According to r2SCAN+U, the (001) surface plane of K2NaMnO4 (potassium sodium manganese oxide) [No. 70] (outermost layer K, subsurface Na) has an outward relaxation of surface K atoms relative to the slab center of -0.32 Å.